DFT results

- monoclinic HfTaZnGa4Ge (space group P2): DFT (r2SCAN) density 10.05 g/cc, formation energy with respect to competing phases 64 meV/atom, cohesive energy of the solid 4.13 eV/atom, density of states at the Fermi level 0.18 per eV per atom
- hexagonal ordered Ga0.25Al0.75As (space group P63mc): DFT (r2SCAN) density 4.09 g/cc, formation energy with respect to competing phases 10 meV/atom, cohesive energy of the solid 3.71 eV/atom
- cubic intermetallic Ag12Al17 (space group I-43m): DFT (r2SCAN) density 5.95 g/cc, formation energy with respect to competing phases 111 meV/atom, cohesive energy of the solid 3.22 eV/atom, density of states at the Fermi level 0.33 per eV per atom
- monoclinic YC (yttrium carbide) (space group C2/m): DFT (r2SCAN) density 4.25 g/cc, formation energy with respect to competing phases 79 meV/atom, cohesive energy of the solid 6.25 eV/atom, density of states at the Fermi level 0.39 per eV per atom
- triclinic BaLa2Hf(BO3)4 (space group P-1): DFT (r2SCAN) density 5.25 g/cc, formation energy with respect to competing phases 56 meV/atom, cohesive energy of the solid 6.97 eV/atom
- orthorhombic intermetallic Nb6Bi (space group Cmcm), spin-paired calculation: DFT (r2SCAN) density 8.99 g/cc, cohesive energy of the solid 5.84 eV/atom, density of states at the Fermi level 1.125 per eV per atom
- trigonal HfZr2O3 (hafnium zirconium oxide) (space group P-31m): DFT (r2SCAN) density 8.98 g/cc, cohesive energy of the solid 7.12 eV/atom, density of states at the Fermi level 0.224 per eV per atom
- orthorhombic AgBiS2 (silver bismuth sulfide) (space group Pnma): DFT (r2SCAN) density 6.26 g/cc, formation energy with respect to competing phases 21 meV/atom, cohesive energy of the solid 3.06 eV/atom [measured: AgBiS2 (matildite, P-3m1): density = 6.9 g/cm³]
- hexagonal KNdO2 (potassium neodymium oxide) (space group P63/mmc): r2SCAN+rVV10 density 5.10 g/cc, formation energy with respect to competing phases 7 meV/atom [measured: KNdO2 (α-NaFeO2 type, R-3m): density = 5.15 g/cm³ (powder, directly measured, not X-ray density)]
- 1T-PtTe2: r2SCAN+D4 density 9.91 g/cc, formation energy with respect to competing phases -81 meV/atom, density of states at the Fermi level 0.40 per eV per atom [measured: density = 10.16 g/cm³ (moncheite)]
- BeGa2O4 (space group Pnma): DFT (r2SCAN) density 4.61 g/cc, formation energy with respect to competing phases 43 meV/atom, cohesive energy of the solid 5.28 eV/atom
- hexagonal Ta4CN3 (space group P-6m2): DFT (r2SCAN) density 14.78 g/cc, formation energy with respect to competing phases 102 meV/atom, cohesive energy of the solid 7.81 eV/atom, density of states at the Fermi level 0.44 per eV per atom
- HfTiO4 (space group P212121): DFT (r2SCAN) density 6.77 g/cc, formation energy with respect to competing phases 48 meV/atom, cohesive energy of the solid 7.25 eV/atom [measured: HfTiO4 (Pbcn): density = 7.21 g/cm³]
- Li6Os8Ir7 (space group R-3m), no spin: DFT (r2SCAN) density 16.72 g/cc, cohesive energy of the solid 6.04 eV/atom, density of states at the Fermi level 0.675 per eV per atom
- hexagonal LiBeP (lithium beryllium phosphide) (space group P63mc): r2SCAN+rVV10 density 2.17 g/cc, formation energy with respect to competing phases 39 meV/atom, cohesive energy of the solid 3.64 eV/atom [measured: LiBeP (anti-PbFCl type, P4/nmm): density = 1.98 g/cm³]
- pyrostilpnite (Ag3SbS3): r2SCAN+rVV10 density 6.01 g/cc, formation energy with respect to competing phases -12 meV/atom, cohesive energy of the solid 3.29 eV/atom [measured: density = 5.94 g/cm³ (pyrostilpnite, specific gravity, small natural crystal aggregate)]
- tetragonal Pt2AlSi3 (platinum aluminum silicide) (space group P-4m2): DFT (r2SCAN) density 8.66 g/cc, formation energy with respect to competing phases -5 meV/atom, cohesive energy of the solid 5.47 eV/atom, density of states at the Fermi level 0.18 per eV per atom
- tetragonal ScSbTe (space group P4/nmm): DFT (r2SCAN) density 6.36 g/cc, formation energy with respect to competing phases 81 meV/atom, cohesive energy of the solid 3.92 eV/atom, density of states at the Fermi level 0.18 per eV per atom
- Gd5Sc3O12 (space group P1): DFT (r2SCAN) density 6.51 g/cc, formation energy with respect to competing phases 21 meV/atom, cohesive energy of the solid 7.08 eV/atom
- trigonal Be2AuAlO4 (beryllium gold aluminum oxide) (space group P-3m1): DFT (r2SCAN) density 7.10 g/cc, formation energy with respect to competing phases 29 meV/atom, cohesive energy of the solid 5.76 eV/atom
- monoclinic InTi2O5 (indium titanium oxide) (space group C2/m): DFT (r2SCAN) density 4.81 g/cc
- rhombohedral Mg2RhIrO6 (magnesium rhodium iridium oxide) (space group R3): DFT (r2SCAN) density 7.06 g/cc, formation energy with respect to competing phases 90 meV/atom, cohesive energy of the solid 4.99 eV/atom, density of states at the Fermi level 0.29 per eV per atom
- rhombohedral Mg13Se7S6 (space group R-3m): DFT (r2SCAN) density 3.54 g/cc, formation energy with respect to competing phases 19 meV/atom, cohesive energy of the solid 3.77 eV/atom
- MgNiO2 (space group R-3m): r2SCAN+U density 5.18 g/cc, formation energy with respect to competing phases 17 meV/atom